DFT results

low-density amorphous InGaZnO4 (5.24 g/cm³), O atom (bonded to 2 Ga and 2 Zn; 2.83 Å from the defect) at an O vacancy holding two H (charge 0; as two H on metals; the missing O was bonded to 2 Ga and 1 Zn; nearest metals Zn at 1.7 Å, Ga at 2.0 Å, Ga at 2.7 Å, Zn at 2.8 Å and Zn at 3.5 Å) by r²SCAN (remark: such values missed their lab check; a learned potential made the glass; includes a lasting rearrangement of the glass) → ¹⁷O quadrupolar coupling constant C_Q 2.45 MHz, η (EFG) 0.46